Simulation summary

formula	symmetry	method	result
Hg₃Cd₃S₂Se₄	P3̄m1, no. 164	hybrid DFT (HSE06)	average volume per atom 22.4 Å3/atom
RhTa	P4/mmm, no. 123	DFT (LDA)	DOS near EF (about ±0.2 eV) 0.721 states/eV per atom; average vF 6.468 10⁵ m/s